Calculated properties

formula	case	theory	remark	result
SF₆ adsorbed on silanol-terminated α-cristobalite SiO₂(101), 4.9 single (non-geminal) silanols per nm²	molecular adsorption, coverage 0.61 nm⁻²	ωB97M-V//r²SCAN+rVV10	the same calculation in r2SCAN+rVV10 missed its lab check	adsorption energy, defined as E(adsorbate/surface) − E(surface) − E(free adsorbate) -0.28 eV
SiF2 adsorbed on Mo(321)	-	optB88-vdW//rev-vdW-DF2	the same calculation in rev-vdW-DF2 missed its lab check	energy of adsorption (negative = exothermic) -2.87 eV; energy of formation from HF(g), SiH₄(g) and H₂(g) -4.06 eV